Task: estimate the DFT-r2SCAN result for Ta (Im-3m) (in tension along [100], other stresses relaxed).
Answer: shortest Ta-Ta distance (among the unstrained crystal's neighbours, at the highest stress) 2.93 Å and longest Ta-Ta distance (among the unstrained crystal's neighbours, at the highest stress) 3.84 Å